Computed values

formula	space group	system	functional	remark	result	experimental value
MgAg	Pm-3m	(110) surface, 11.4 Å film	PBE	-	calculated band gap 0.00 eV	bulk MgAg (Pm-3m): band gap = 0 eV (metallic, no gap)
GeSb$_2$Se$_4$	-	Bi$_{\mathrm{Sb}}$ center (site 2 of 2) in a sheet, substituted fraction x = 1/8	r2SCAN	doubtful	ionization potential 5.83 eV	-
HfSnO4	Cmmm	(010) surface, 13.8 Å film	PBE	-	electron affinity 5.59 eV	-
ordered Zr$_{0.5}$Ti$_{0.5}$Si$_2$	Amm2	-	LDA	-	density of states within about 0.4 eV of the Fermi level 0.296 states/eV per atom	-
hexagonal Cl$_3$La	P6$_3$/m	-	PBEsol	-	volume 25.8 Å³ per atom	-
calcium cadmium germanide (CaCd$_3$Ge)	P4/nmm	-	PBE	-	density of states within about 0.4 eV of the Fermi level 0.408 states/eV per atom	-
potassium lanthanum carbide (KLaC$_4$)	C2	Va$_{\mathrm{C}}^{0}$ center (5-fold site), 24-site supercell	PBEsol	-	net spin moment of the cell 2 μB	-
InGaSSe	P3m1	sheet, 3 layers	PBE+D3(BJ)	doubtful	electron affinity 4.52 eV	-
Mn-Au-Zn compound MnAuZn$_2$	P4/mmm	-	PBEsol	-	longitudinal speed of sound in a polycrystal 4.197 km/s; transverse speed of sound in a polycrystal 2.019 km/s; elastic Debye temperature 279.5 K	-
rutile GeO$_2$	-	-	PBE+D3(BJ)	doubtful: it includes the strain energy of another functional's geometry	formation energy -1.57 eV per atom	formation enthalpy = -580.2 kJ/mol, or -2.0045 eV/atom (crII, 298.15 K)
Zn4S2SeTe	Pm	-	PET-MAD-S 1.6 (machine-learned potential)	-	volume 22.5 Å³ per atom	-
barium calcium sulfide (BaCa$_2$S$_3$)	P$\bar{3}$m1	(11$\bar{2}$0) surface plane, 4.1 Å thick film	PBEsol	-	mean distance to the nearest neighbour 2.693 Å; distance between the film's outermost nuclei 2.333 Å; shortest distance between two atoms 2.646 Å	-
MoS$_2$Se$_2$Ti	P$\bar{6}$m2	-	PBE+D3(BJ)	-	lattice constant a 3.293 Å; lattice constant c 12.07 Å	-
Na2TaNbO6	P4/m	-	PBEsol	doubtful: the cell and its end members may not have kept one structure	energy of mixing from NaNbO3 and NaTaO3 in the P4/mbm structure 0.312 meV/atom	-
pyrite-type MgTe2	Pa-3	(111) surface, 8.2 Å film	LAK	doubtful: it includes the strain energy of another functional's geometry	surface energy 0.64 J/m²	-
Re$_3$S$_6$Se$_2$W	P3m1	-	PBE+D3(BJ)	doubtful: the cell and its end members may not have kept one structure	energy of mixing from W2S3Se and Re2S3Se in the P3m1 structure 15.38 meV/atom	-